Relaxed structures from a DFT study of Ni on Zn's site in MgZnSe2 (P-4m2)

They can include metastable forms and reference structures, such as a clean host or a free molecule. Learned potentials proposed many of the starting structures, and made any amorphous part.

A periodic cell (Mg12NiSe24Zn11, net moment 2 μB), relaxed in r2SCAN+rVV10:
48
Lattice="-4.0806 -8.1612 -5.8158 4.0806 -8.1612 5.8158 -8.1612 4.0806 5.8158" pbc="T T T"
Mg -4.096 -8.15 -5.798
Zn -6.199 -6.113 -2.881
Se -2.044 -8.084 -1.595
Se -2.049 -4.157 -1.59
Se -2.041 -12.23 -1.526
Se -6.138 -8.171 -1.529
Se -6.145 -4.06 -1.521
Mg -4.081 -12.231 -0.001
Mg -0.011 -12.243 0.018
Mg -8.154 -8.164 0.025
Mg -4.072 -8.144 -0.037
Mg -8.157 -4.066 0.038
Mg -4.076 -4.107 -0.034
Se -4.086 -10.181 1.511
Se -0.015 -10.18 1.512
Se -8.145 -6.122 1.541
Se -4.082 -6.127 1.524
Se -0.001 -6.123 1.523
Se -4.045 -2.06 1.5
Se 0.006 -2.059 1.503
Se -0.066 -14.277 1.575
Se -8.108 -2.035 1.593
Ni -10.21 -2.036 2.763
Zn -6.11 -10.197 2.922
Zn -2.05 -10.19 2.898
Zn 2.023 -10.22 2.908
Zn -10.2 -6.101 2.898
Zn -6.109 -6.131 2.928
Zn -2.041 -6.121 2.905
Zn 2.039 -6.12 2.907
Zn -6.04 -2.047 2.929
Zn -2.02 -2.048 2.899
Se -6.119 -12.23 4.32
Se -6.113 -8.169 4.323
Se -2.047 -8.159 4.294
Se 2.033 -8.168 4.292
Se -6.095 -4.089 4.305
Se -2.038 -4.082 4.289
Se -6.099 0 4.303
Mg -4.067 -8.167 5.848
Mg -0.006 -8.161 5.817
Mg -8.174 -4.062 5.779
Mg -4.064 -4.083 5.834
Mg -8.176 -0.022 5.779
Se -0.039 -6.113 7.338
Se -4.086 -6.118 7.361
Se -4.072 -2.044 7.361
Zn -2.056 -6.115 8.749

A periodic cell (Mg12NiSe24Zn11, charge +2), relaxed in r2SCAN+rVV10:
48
Lattice="-4.0806 -8.1612 -5.8158 4.0806 -8.1612 5.8158 -8.1612 4.0806 5.8158" pbc="T T T"
Zn -6.06 -6.11 -2.869
Se -2.075 -7.978 -1.684
Se -6.055 -4.056 -1.559
Se -2.005 -12.199 -1.517
Se -6.136 -8.146 -1.532
Se -2.145 -4.156 -1.51
Mg -8.126 -4.178 -0.11
Mg -4.071 -12.206 -0.008
Mg -4.105 -8.087 -0.004
Mg -0.017 -8.1 0.001
Mg -12.147 -4.102 -0.025
Mg -4.146 -4.052 0.115
Mg -0.015 -4.095 0.05
Se -4.036 -10.152 1.488
Se 0.003 -10.172 1.522
Se -8.157 -6.138 1.508
Se -8.275 -2.185 1.52
Se -0.039 -2.025 1.541
Se 0.198 -14.307 1.636
Se -4.076 -6.111 1.563
Se -0.016 -6.116 1.576
Se -4.138 -2.002 1.58
Zn -6.095 -10.193 2.845
Zn -10.194 -6.106 2.838
Zn -2.038 -10.16 2.908
Zn -6.125 -6.15 2.904
Ni -10.089 -1.907 2.911
Zn -2.057 -6.125 2.962
Zn -6.153 -2.065 2.973
Zn -2.071 -2.044 2.951
Se -6.08 -12.243 4.219
Se -6.108 -8.188 4.269
Se -2.025 -8.17 4.331
Se 2.082 -8.168 4.321
Se -6.157 -4.112 4.29
Se -2.054 -4.077 4.313
Se -6.18 -0.002 4.276
Mg -4.096 -8.187 5.797
Mg 0.025 -8.152 5.833
Mg -8.102 -8.137 5.815
Mg -4.099 -4.11 5.828
Mg -4.113 -0.033 5.804
Se 0.094 -6.095 7.334
Se -4.091 -2.057 7.34
Se -4.062 -6.175 7.36
Zn -6.112 -6.091 8.692
Zn -1.981 -6.136 8.699
Zn -6.11 -2.034 8.722

A periodic cell (Mg12NiSe24Zn11, charge +2, net moment 2 μB), relaxed in r2SCAN+rVV10:
48
Lattice="-4.0806 -8.1612 -5.8158 4.0806 -8.1612 5.8158 -8.1612 4.0806 5.8158" pbc="T T T"
Zn -6.137 -6.115 -2.865
Ni -2.044 -6.122 -2.906
Se -2.06 -8.095 -1.616
Se -2.043 -4.146 -1.613
Se -2.034 -12.229 -1.523
Se -6.136 -8.171 -1.542
Se -6.125 -4.063 -1.523
Mg -4.086 -12.228 -0.007
Mg -4.11 -8.138 -0.004
Mg -0.006 -8.135 -0.006
Mg -12.212 -4.092 -0.011
Mg -8.168 -4.087 0.004
Mg -4.092 -4.103 0.003
Se -4.063 -10.182 1.509
Se -0.011 -10.185 1.523
Se -8.16 -6.119 1.537
Se -4.079 -6.123 1.54
Se -4.107 -2.055 1.52
Se -0.033 -2.054 1.513
Se 0.073 -14.276 1.599
Se -0.015 -6.124 1.552
Se -8.239 -2.039 1.615
Zn -10.219 -6.156 2.846
Zn -6.104 -10.199 2.879
Zn -2.05 -10.186 2.91
Zn -6.117 -6.133 2.912
Zn -2.055 -6.126 2.938
Zn -2.067 -2.056 2.909
Zn -6.098 -2.048 2.954
Se -6.101 -12.226 4.278
Se -6.114 -8.174 4.282
Se -2.047 -8.171 4.309
Se 2.053 -8.173 4.296
Se -6.131 -4.094 4.293
Se -2.052 -4.078 4.29
Se -6.117 0.009 4.281
Mg 0.004 -8.162 5.822
Mg -8.142 -8.14 5.807
Mg -4.093 -8.147 5.819
Mg -4.084 -4.075 5.821
Mg -8.151 -0.029 5.81
Mg -4.082 -0.004 5.824
Se 0.036 -6.11 7.339
Se -4.052 -6.118 7.357
Se -4.086 -2.039 7.358
Zn -6.11 -6.089 8.665
Zn -2.001 -6.107 8.725
Zn -6.121 -2.041 8.721

A periodic cell (Mg12NiSe24Zn11, charge +2, net moment 4 μB), relaxed in r2SCAN+rVV10:
48
Lattice="-4.0806 -8.1612 -5.8158 4.0806 -8.1612 5.8158 -8.1612 4.0806 5.8158" pbc="T T T"
Zn -6.13 -6.115 -2.871
Ni -2.048 -6.122 -2.896
Se -2.048 -8.11 -1.611
Se -2.036 -4.137 -1.604
Se -2.026 -12.233 -1.52
Se -6.133 -8.171 -1.528
Se -6.126 -4.057 -1.509
Mg -4.073 -12.23 -0.02
Mg -4.089 -8.143 -0.024
Mg -0.007 -8.14 -0.005
Mg -12.217 -4.088 0.001
Mg -8.177 -4.088 0.003
Mg -4.076 -4.102 -0.014
Se -4.067 -10.183 1.523
Se -0.004 -10.185 1.524
Se -8.161 -6.122 1.533
Se -4.078 -6.127 1.546
Se -0.008 -6.124 1.545
Se -4.109 -2.056 1.53
Se -0.031 -2.053 1.515
Se 0.066 -14.276 1.604
Se -8.244 -2.039 1.605
Zn -6.118 -10.195 2.878
Zn -2.036 -10.187 2.891
Zn -10.222 -6.159 2.859
Zn -6.124 -6.129 2.904
Zn -2.039 -6.125 2.914
Zn 2.04 -6.121 2.912
Zn -6.119 -2.05 2.94
Zn -2.059 -2.052 2.895
Se -6.109 -12.226 4.278
Se -6.118 -8.171 4.284
Se -2.044 -8.171 4.317
Se 2.059 -8.166 4.302
Se -6.13 -4.094 4.289
Se -2.049 -4.08 4.298
Se -6.12 0.006 4.278
Mg 0.017 -8.159 5.81
Mg -8.147 -8.144 5.818
Mg -4.098 -8.145 5.818
Mg -4.089 -4.075 5.817
Mg -8.154 -0.025 5.812
Mg -4.09 -0.006 5.819
Se -4.062 -6.115 7.355
Se 0.03 -6.109 7.355
Se -4.085 -2.039 7.351
Zn -6.117 -6.086 8.689
Zn -2.02 -6.111 8.718

A periodic cell (Mg12NiSe24Zn11, charge +4), relaxed in r2SCAN+rVV10:
48
Lattice="-4.0806 -8.1612 -5.8158 4.0806 -8.1612 5.8158 -8.1612 4.0806 5.8158" pbc="T T T"
Se -4.026 -6.109 -4.053
Zn -6.237 -6.095 -2.799
Se -2.083 -8.079 -1.742
Se -2.039 -4.154 -1.742
Se -6.141 -8.19 -1.575
Se -2.052 -12.249 -1.49
Se -6.137 -4.035 -1.514
Mg 0.014 -12.212 0.021
Mg -8.145 -8.182 0.039
Mg -4.138 -8.148 0.001
Mg -12.189 -4.091 0.016
Mg -4.095 -4.14 -0.008
Mg -8.166 -4.094 0.055
Se -4.069 -10.183 1.509
Se -0.029 -10.172 1.544
Se -4.074 -6.141 1.525
Se -4.083 -2.07 1.473
Se -0.036 -2.075 1.515
Se -8.134 -6.126 1.577
Se -0.025 -6.132 1.559
Se -8.239 -2.024 1.768
Zn -10.213 -6.241 2.817
Zn -6.09 -10.192 2.91
Zn -2.078 -10.162 2.919
Zn -6.08 -6.17 2.94
Zn -2.067 -6.137 2.939
Zn -2.071 -2.085 2.902
Ni -10.208 -2.041 2.895
Zn -5.987 -2.07 2.994
Se -6.08 -12.213 4.316
Se -6.125 -8.187 4.33
Se -2.068 -8.17 4.325
Se 2.065 -8.149 4.328
Se -6.133 -4.116 4.289
Se -2.078 -4.093 4.276
Se -6.089 0 4.272
Mg -0.013 -8.151 5.82
Mg -4.102 -8.117 5.84
Mg -4.082 -4.064 5.838
Mg -0.047 -4.058 5.819
Mg -8.171 -4.047 5.794
Mg -8.135 -0.056 5.784
Se 0.019 -6.103 7.332
Se -4.036 -6.109 7.401
Se -4.074 -2.045 7.398
Zn -6.119 -6.003 8.641
Zn -6.125 -2.039 8.707
Zn -1.984 -6.09 8.767

A periodic cell (Mg12NiSe24Zn11, charge +4, net moment 4 μB), relaxed in r2SCAN+rVV10:
48
Lattice="-4.0806 -8.1612 -5.8158 4.0806 -8.1612 5.8158 -8.1612 4.0806 5.8158" pbc="T T T"
Zn -6.119 -6.115 -2.861
Ni -2.047 -6.124 -2.897
Se -2.06 -8.096 -1.623
Se -2.028 -4.149 -1.623
Se -2.025 -12.23 -1.534
Se -6.13 -8.175 -1.541
Se -6.118 -4.061 -1.513
Mg -4.077 -12.223 -0.017
Mg -4.099 -8.139 -0.013
Mg -0.025 -8.148 -0.005
Mg -12.209 -4.085 0.008
Mg -8.17 -4.081 -0.006
Mg -4.062 -4.103 -0.014
Se -4.068 -10.182 1.536
Se -0.008 -10.186 1.54
Se -8.164 -6.116 1.53
Se -4.119 -2.066 1.537
Se -0.039 -2.06 1.526
Se 0.081 -14.266 1.618
Se -4.066 -6.124 1.559
Se -0.008 -6.128 1.555
Se -8.268 -2.043 1.61
Zn -6.119 -10.186 2.883
Zn -2.043 -10.192 2.906
Zn -10.212 -6.152 2.852
Zn -6.118 -6.128 2.898
Zn -2.029 -6.129 2.941
Zn 2.045 -6.123 2.92
Zn -6.124 -2.061 2.938
Zn -2.07 -2.056 2.9
Se -6.118 -12.225 4.266
Se -6.127 -8.164 4.269
Se -2.05 -8.178 4.311
Se 2.048 -8.176 4.296
Se -6.156 -4.097 4.278
Se -2.052 -4.083 4.294
Se -6.112 0.005 4.251
Mg 0.012 -8.159 5.835
Mg -8.147 -8.139 5.823
Mg -4.107 -8.145 5.825
Mg -4.111 -4.077 5.802
Mg -8.129 -0.025 5.805
Mg -4.084 -0.001 5.814
Se -4.048 -6.115 7.36
Se 0.052 -6.101 7.359
Se -4.092 -2.045 7.356
Zn -6.108 -6.082 8.667
Zn -1.998 -6.102 8.707

A periodic cell (Mg12NiSe24Zn11, charge -2), relaxed in r2SCAN+rVV10 with forces of up to 0.17 eV/Å left:
48
Lattice="-4.0806 -8.1612 -5.8158 4.0806 -8.1612 5.8158 -8.1612 4.0806 5.8158" pbc="T T T"
Zn -6.075 -6.113 -2.992
Ni -2.049 -6.119 -2.92
Zn -2.049 -10.146 -2.825
Se -2.052 -8.064 -1.605
Se -2.052 -4.171 -1.609
Se -2.04 -12.258 -1.522
Se -6.126 -8.15 -1.535
Se -6.148 -4.092 -1.532
Mg -4.025 -8.16 -0.066
Mg -0.076 -8.175 -0.067
Mg -4.034 -4.073 -0.078
Mg -0.081 -4.062 -0.065
Mg -8.165 -4.019 0.049
Mg -0.027 -16.253 0.065
Mg -0.018 -12.303 0.06
Se -4.103 -10.191 1.514
Se -0.003 -10.191 1.51
Se -8.176 -6.12 1.521
Se -4.095 -6.116 1.494
Se -0.008 -6.119 1.482
Se -4.065 -2.05 1.505
Se 0.024 -2.045 1.509
Se 0.088 -14.276 1.599
Se -8.269 -2.043 1.589
Zn -6.181 -2.035 2.798
Zn -6.13 -10.208 2.931
Zn -2.038 -10.219 2.893
Zn -6.132 -6.115 2.899
Zn -2.048 -6.128 2.87
Zn 2.017 -6.12 2.89
Zn -2.015 -2.023 2.877
Zn 2.011 -10.251 2.988
Se -6.146 -12.245 4.319
Se -6.139 -8.157 4.303
Se -2.069 -8.159 4.281
Se 2.033 -8.139 4.295
Se -6.133 -4.066 4.277
Se -2.045 -4.083 4.277
Se -6.14 -0.017 4.285
Mg -0.016 -8.159 5.809
Mg -4.099 -4.096 5.801
Mg -0.001 -4.087 5.814
Mg -4.092 0.015 5.798
Mg -4.097 -8.227 5.868
Se -4.121 -6.123 7.335
Se -0.05 -6.121 7.343
Se -4.085 -2.041 7.324
Zn -2.093 -6.123 8.737

A periodic cell (Mg12NiSe24Zn11, charge -1, net moment 1 μB), relaxed in r2SCAN+rVV10:
48
Lattice="-4.0806 -8.1612 -5.8158 4.0806 -8.1612 5.8158 -8.1612 4.0806 5.8158" pbc="T T T"
Mg -4.099 -8.131 -5.785
Zn -2.032 -10.143 -2.863
Zn -6.11 -6.116 -2.941
Se -2.042 -12.231 -1.527
Se -6.13 -8.165 -1.53
Se -2.043 -8.096 -1.535
Se -2.047 -4.158 -1.536
Se -6.138 -4.084 -1.527
Mg -0.011 -12.279 0.03
Mg -4.078 -12.245 0.006
Mg -8.156 -8.162 0.013
Mg -4.059 -8.158 -0.031
Mg -0.023 -8.165 -0.03
Mg -4.065 -4.091 -0.033
Mg -0.029 -4.087 -0.031
Mg -8.153 -4.048 0.037
Se -0.001 -14.286 1.545
Se -4.09 -10.196 1.526
Se -0.006 -10.199 1.521
Se -8.153 -6.124 1.537
Se -4.083 -6.125 1.525
Se 0.006 -6.126 1.521
Se -4.061 -2.053 1.519
Se 0.02 -2.051 1.519
Se -8.166 -2.045 1.553
Ni -10.208 -2.048 2.827
Zn -6.118 -10.21 2.933
Zn -2.039 -10.208 2.908
Zn -6.115 -6.127 2.922
Zn -2.036 -6.121 2.897
Zn 2.035 -6.124 2.919
Zn -6.127 -2.046 2.872
Zn -2.018 -2.039 2.893
Zn 2.02 -10.27 2.957
Se -6.126 -12.243 4.319
Se -6.119 -8.168 4.311
Se -2.046 -8.157 4.288
Se 2.03 -8.178 4.287
Se -6.103 -4.082 4.298
Se -2.038 -4.082 4.291
Se -6.109 -0.011 4.3
Mg -0.007 -8.165 5.82
Mg -4.075 -4.095 5.831
Mg -4.073 -8.202 5.853
Se -4.096 -6.13 7.358
Se -0.032 -6.123 7.351
Se -4.076 -2.048 7.354
Zn -2.063 -6.123 8.75

A periodic cell (Mg12NiSe24Zn11, charge +1, net moment 3 μB), relaxed in r2SCAN+rVV10:
48
Lattice="-4.0806 -8.1612 -5.8158 4.0806 -8.1612 5.8158 -8.1612 4.0806 5.8158" pbc="T T T"
Zn -6.144 -6.118 -2.863
Ni -2.044 -6.118 -2.912
Se -2.056 -8.107 -1.614
Se -2.046 -4.13 -1.61
Se -2.037 -12.231 -1.52
Se -6.132 -8.173 -1.536
Se -6.129 -4.063 -1.52
Mg -8.16 -8.17 0.013
Mg -4.105 -8.147 -0.006
Mg -12.223 -4.092 -0.003
Mg -8.167 -4.09 0.012
Mg -4.094 -4.106 -0.004
Se -4.072 -10.187 1.509
Se -0.019 -10.183 1.516
Se -8.149 -6.124 1.53
Se -4.075 -6.128 1.527
Se -0.012 -6.125 1.537
Se -4.102 -2.056 1.51
Se -0.031 -2.058 1.509
Se 0.06 -14.274 1.591
Se -8.228 -2.036 1.6
Zn -10.209 -6.153 2.849
Zn -6.11 -10.195 2.899
Zn -2.055 -10.186 2.907
Zn -6.11 -6.135 2.914
Zn -2.05 -6.126 2.926
Zn -2.064 -2.055 2.908
Zn -6.094 -2.05 2.953
Se -6.107 -12.226 4.295
Se -6.112 -8.168 4.296
Se -2.047 -8.168 4.308
Se 2.045 -8.167 4.301
Se -6.12 -4.095 4.293
Se -2.048 -4.082 4.29
Se -6.111 0.006 4.285
Mg -0.003 -8.158 5.821
Mg -8.146 -8.14 5.811
Mg -4.087 -8.14 5.825
Mg -8.16 -4.058 5.803
Mg -4.077 -4.073 5.823
Mg -0.008 -4.07 5.812
Mg -8.15 -0.029 5.804
Se 0.025 -6.111 7.341
Se -4.055 -6.111 7.354
Se -4.079 -2.041 7.354
Zn -6.118 -6.085 8.67
Zn -2.014 -6.105 8.737
Zn -6.119 -2.039 8.718

A periodic cell (Mg12NiSe24Zn11, charge +3, net moment 1 μB), relaxed in r2SCAN+rVV10:
48
Lattice="-4.0806 -8.1612 -5.8158 4.0806 -8.1612 5.8158 -8.1612 4.0806 5.8158" pbc="T T T"
Ni -2.046 -6.125 -2.9
Zn -6.136 -6.109 -2.841
Se -2.078 -8.083 -1.618
Se -2.043 -4.162 -1.619
Se -2.039 -12.226 -1.515
Se -6.143 -8.173 -1.543
Se -6.116 -4.06 -1.516
Mg -4.095 -12.228 0.006
Mg -4.128 -8.142 0.021
Mg -0.019 -8.134 0.01
Mg -12.201 -4.102 -0.009
Mg -8.16 -4.094 0.01
Mg -4.09 -4.113 0.023
Se -4.065 -10.186 1.526
Se -0.012 -10.188 1.538
Se -4.11 -2.059 1.527
Se -0.041 -2.057 1.528
Se 0.084 -14.281 1.616
Se -8.165 -6.119 1.553
Se -4.084 -6.128 1.56
Se -0.015 -6.125 1.571
Se -8.253 -2.041 1.636
Zn -6.107 -10.199 2.895
Zn -2.054 -10.183 2.923
Zn -10.224 -6.163 2.851
Zn -6.123 -6.136 2.927
Zn 2.039 -6.122 2.916
Zn -2.076 -2.065 2.924
Zn -2.059 -6.128 2.951
Zn -6.086 -2.05 2.968
Se -6.091 -12.229 4.283
Se -6.113 -8.175 4.292
Se -2.042 -8.172 4.318
Se 2.06 -8.179 4.302
Se -6.148 -4.093 4.299
Se -2.063 -4.082 4.298
Se -6.121 0.007 4.282
Mg 0.01 -8.165 5.831
Mg -8.141 -8.137 5.811
Mg -4.089 -8.143 5.824
Mg -4.094 -4.075 5.832
Mg -8.15 -0.035 5.824
Mg -4.087 -0.009 5.838
Se 0.049 -6.113 7.347
Se -4.043 -6.121 7.376
Se -4.088 -2.041 7.376
Zn -6.108 -6.084 8.666
Zn -1.982 -6.106 8.738

A periodic cell (Mg12NiSe24Zn11, charge +3, net moment 5 μB), relaxed in r2SCAN+rVV10:
48
Lattice="-4.0806 -8.1612 -5.8158 4.0806 -8.1612 5.8158 -8.1612 4.0806 5.8158" pbc="T T T"
Zn -6.12 -6.12 -2.862
Ni -2.043 -6.12 -2.895
Se -2.043 -8.104 -1.607
Se -2.024 -4.135 -1.605
Se -2.016 -12.225 -1.53
Se -6.119 -8.175 -1.523
Se -6.126 -4.06 -1.505
Mg -4.067 -12.229 -0.014
Mg -8.154 -8.157 -0.004
Mg -4.078 -8.139 -0.023
Mg -12.215 -4.078 0.019
Mg -8.173 -4.071 0.006
Mg -4.06 -4.094 -0.019
Se -4.061 -10.182 1.53
Se 0.001 -10.18 1.534
Se -8.151 -6.115 1.528
Se -4.06 -6.122 1.55
Se 0.005 -6.125 1.542
Se -4.107 -2.059 1.536
Se -0.025 -2.06 1.523
Se 0.068 -14.274 1.616
Se -8.247 -2.03 1.606
Zn -6.107 -10.189 2.885
Zn -2.031 -10.196 2.9
Zn -10.201 -6.137 2.861
Zn -6.108 -6.123 2.9
Zn -2.016 -6.126 2.926
Zn 2.053 -6.113 2.924
Zn -6.119 -2.048 2.933
Zn -2.055 -2.046 2.897
Se -6.121 -12.225 4.274
Se -6.121 -8.163 4.274
Se -2.047 -8.174 4.306
Se 2.049 -8.164 4.299
Se -6.125 -4.089 4.281
Se -2.035 -4.082 4.292
Se -6.102 0.012 4.269
Mg 0.014 -8.156 5.833
Mg -8.144 -8.146 5.835
Mg -4.099 -8.141 5.831
Mg -8.166 -4.066 5.8
Mg -4.09 -4.074 5.805
Mg -8.131 -0.015 5.8
Se -4.053 -6.108 7.36
Se 0.046 -6.103 7.361
Se -4.08 -2.04 7.354
Zn -6.108 -6.082 8.689
Zn -2.004 -6.105 8.707

A periodic cell (Mg24NiSe48Zn23, net moment 2 μB), relaxed in r2SCAN+rVV10:
96
Lattice="0 8.1612 11.6317 8.1612 -12.2419 0 8.1612 12.2419 0" pbc="T T T"
Mg 8.146 -8.173 0.021
Mg 12.24 -4.082 0
Mg 4.087 0.013 0.018
Mg 16.306 0.015 0.016
Mg 4.091 4.069 0.024
Se 8.155 -6.121 1.529
Se 4.084 -2.038 1.528
Se 8.162 -2.039 1.525
Se 12.239 -2.039 1.525
Se 8.178 2.039 1.521
Se 12.22 2.04 1.52
Se 4.08 6.121 1.529
Se 8.159 6.124 1.527
Se 12.236 6.124 1.527
Se 8.155 10.206 1.525
Se 8.113 -10.202 1.577
Se 4.126 2.038 1.576
Ni 2.038 2.043 2.763
Zn 10.197 -6.154 2.911
Zn 6.114 -6.121 2.911
Zn 6.125 -2.042 2.911
Zn 10.201 -2.05 2.91
Zn 6.178 2.04 2.931
Zn 10.2 2.038 2.917
Zn 14.223 2.04 2.928
Zn 6.12 6.121 2.911
Zn 10.198 6.129 2.912
Zn 6.116 10.203 2.909
Zn 10.199 10.237 2.902
Se 2.035 0.087 4.223
Se 2.031 3.994 4.227
Se 6.12 -4.081 4.292
Se 10.196 -4.102 4.286
Se 6.14 -0.005 4.297
Se 10.2 -0.006 4.295
Se 14.261 -0.003 4.296
Se 6.136 4.085 4.299
Se 10.197 4.084 4.294
Se 14.26 4.082 4.296
Se 6.115 8.163 4.29
Se 10.197 8.186 4.283
Mg 8.16 -4.086 5.82
Mg 4.063 0.023 5.774
Mg 8.168 -0.011 5.834
Mg 12.232 -0.011 5.833
Mg 0.008 4.064 5.785
Mg 4.06 4.063 5.779
Mg 8.164 4.085 5.833
Mg 12.23 4.083 5.832
Mg 4.074 8.156 5.816
Mg 8.157 8.169 5.813
Mg 12.236 8.169 5.814
Mg 8.172 12.26 5.779
Se 8.17 -6.135 7.332
Se 4.083 2.042 7.331
Se 4.067 6.105 7.326
Se 8.16 6.132 7.346
Se 12.239 6.13 7.344
Se 8.161 10.219 7.323
Se 12.236 10.225 7.319
Se 8.154 14.281 7.333
Se 8.17 -2.052 7.356
Se 8.17 2.036 7.351
Se 12.233 2.035 7.351
Se 4.072 10.19 7.354
Zn 6.114 -2.037 8.712
Zn 10.202 -2.047 8.748
Zn 6.12 2.038 8.718
Zn 10.202 2.028 8.747
Zn 2.04 6.121 8.727
Zn 6.109 6.119 8.712
Zn 10.2 6.122 8.724
Zn 14.287 6.117 8.714
Zn 6.124 10.205 8.717
Zn 10.2 10.213 8.705
Zn 6.119 14.278 8.722
Zn 10.2 14.287 8.705
Se 6.119 -0.002 10.104
Se 10.2 -0.012 10.137
Se 2.037 4.076 10.103
Se 6.116 4.08 10.1
Se 10.198 4.082 10.109
Se 14.28 4.079 10.102
Se 2.036 8.157 10.128
Se 6.114 8.161 10.097
Se 10.199 8.17 10.09
Se 14.282 8.163 10.095
Se 6.118 12.24 10.11
Se 10.201 12.251 10.093
Mg 4.076 4.085 11.629
Mg 8.154 4.08 11.63
Mg 8.16 8.16 11.622
Mg 12.236 8.16 11.623
Mg 8.165 12.246 11.628
Mg 12.235 12.246 11.628
Mg 8.158 16.326 11.63

A periodic cell (Mg24NiSe48Zn23, charge -1, net moment 1 μB), relaxed in r2SCAN+rVV10:
96
Lattice="0 8.1612 11.6317 8.1612 -12.2419 0 8.1612 12.2419 0" pbc="T T T"
Mg 8.155 -12.193 0.03
Mg 8.156 -8.198 0.02
Mg 4.074 -4.068 0.004
Mg 8.158 -4.093 0.004
Mg 12.236 -4.095 0.008
Mg 4.081 0.048 0.029
Mg 4.079 4.042 0.025
Mg 8.162 8.174 0.005
Se 8.171 -10.184 1.546
Se 8.164 -6.126 1.524
Se 4.074 -2.034 1.525
Se 8.16 -2.042 1.522
Se 12.244 -2.043 1.523
Se 8.169 2.042 1.525
Se 12.23 2.042 1.524
Se 4.07 2.053 1.547
Se 4.074 6.115 1.524
Se 8.155 6.123 1.524
Se 12.24 6.123 1.525
Se 8.167 10.209 1.523
Ni 2.038 2.027 2.827
Zn 10.198 -6.192 2.944
Zn 6.126 -6.131 2.907
Zn 6.113 -2.03 2.908
Zn 10.202 -2.048 2.909
Zn 6.093 2.04 2.873
Zn 10.2 2.039 2.898
Zn 14.309 2.042 2.872
Zn 6.11 6.111 2.909
Zn 10.197 6.126 2.91
Zn 6.13 10.213 2.908
Zn 10.202 10.271 2.95
Se 6.119 -4.081 4.288
Se 10.197 -4.093 4.283
Se 6.133 0.004 4.295
Se 10.201 -0.002 4.29
Se 14.272 0.006 4.295
Se 2.042 0.059 4.282
Se 2.034 4.006 4.257
Se 6.127 4.076 4.294
Se 10.198 4.079 4.29
Se 14.27 4.075 4.293
Se 6.116 8.162 4.289
Se 10.2 8.169 4.283
Mg 8.162 -4.087 5.82
Mg 4.05 0.009 5.782
Mg 8.158 -0.005 5.817
Mg 12.244 -0.004 5.816
Mg 0.03 4.071 5.78
Mg 4.04 4.071 5.775
Mg 8.154 4.077 5.813
Mg 12.24 4.076 5.813
Mg 4.071 8.154 5.817
Mg 8.162 8.171 5.814
Mg 12.235 8.17 5.816
Mg 8.192 12.25 5.783
Se 8.155 -6.131 7.343
Se 8.165 -2.045 7.349
Se 4.09 2.044 7.337
Se 8.169 2.039 7.341
Se 12.234 2.039 7.342
Se 4.082 6.109 7.338
Se 8.163 6.121 7.336
Se 12.237 6.119 7.336
Se 4.075 10.197 7.347
Se 8.149 10.21 7.343
Se 12.253 10.211 7.342
Se 8.148 14.285 7.339
Zn 6.123 -2.041 8.732
Zn 10.202 -2.044 8.745
Zn 6.119 2.042 8.713
Zn 10.201 2.03 8.733
Zn 2.039 6.123 8.723
Zn 6.12 6.117 8.718
Zn 10.201 6.119 8.721
Zn 14.279 6.115 8.722
Zn 6.117 10.203 8.731
Zn 10.201 10.207 8.708
Zn 6.12 14.283 8.718
Zn 10.201 14.285 8.697
Se 6.12 0.012 10.097
Se 10.2 0.002 10.11
Se 2.037 4.074 10.101
Se 6.119 4.079 10.107
Se 10.198 4.08 10.105
Se 14.277 4.078 10.111
Se 14.284 8.149 10.101
Se 2.037 8.152 10.111
Se 6.115 8.15 10.098
Se 10.199 8.163 10.098
Se 10.2 12.25 10.096
Se 6.115 12.253 10.101
Mg 8.154 8.167 11.628
Mg 12.243 8.166 11.629
Mg 8.156 12.24 11.626
Mg 12.242 12.239 11.627
